Computed values

Sb on Si's site with added H near the interface of nitrided SiO2 on the polar faces of 4H-SiC, interface 1 of nitrided SiO2 on Si-face 4H-SiC (0001), 3.1 Å into the 4H-SiC by DFT-HSE06 (remark: one site in one model; its depth differs with its charge) => net spin moment, q = +2 0.00 μB
an O vacancy with 2 N in place of 2 O beside it near the interface of monoclinic HfO2(001) on amorphous SiO2, 0.7 Å into the monoclinic HfO2 from interface 1 by DFT-HSE06 (remark: one site in one model) => net spin moment, q = +1 1 μB, largest atomic Hirshfeld spin population, on N, charge state +1 0.72 μB